MS1 run on In3NSb2 (P3m1) finished: average volume per atom = 28.0 Å³/atom
rSCAN run on AlB4N5 (I-4, No. 82), +1.5% biaxial strain in the (001) plane finished: average volume per atom = 6.8 Å³/atom
HISS run on CdZn4Se3Te2 (R3m) finished: average volume per atom = 26.0 Å³/atom
HISS run on Ag8Al (I4/mmm, No. 139), -1.5% biaxial strain in the (110) plane finished: average volume per atom = 17.2 Å³/atom
DFT (PBEsol) run on MgZn5Se2Te4 (P3m1) finished: average volume per atom = 26.8 Å³/atom
r2SCAN+D3(BJ) run on LaLuO3 (P-6m2) finished: average volume per atom = 19.8 Å³/atom
B1WC run on PbLa2SnO6 (R3, No. 146) finished: average volume per atom = 15.8 Å³/atom
DFT (PBEsol) run on YSnN2 (R-3m, No. 166) finished: average volume per atom = 14.3 Å³/atom